First-principles data

amorphous InGaZnO₄ quenched at 3 K/ps, Ga atom (bonded to 5 O; 3.51 Å from the defect) at interstitial H (charge -1; as a hydroxyl; nearest metals Ga at 2.4 Å, In at 2.5 Å, In at 2.8 Å, In at 3.2 Å and Zn at 3.3 Å) by DFT (r2SCAN) (remark: such values missed their lab check; a learned potential made the glass; it may ionize in a larger cell; metals trap two of the electrons, and in HSE06 such forms are almost never as stable as charge +1; includes a lasting rearrangement of the glass) → ⁷¹Ga quadrupole coupling constant (C_Q) -8.8 MHz, asymmetry ηQ of the quadrupole coupling tensor 0.28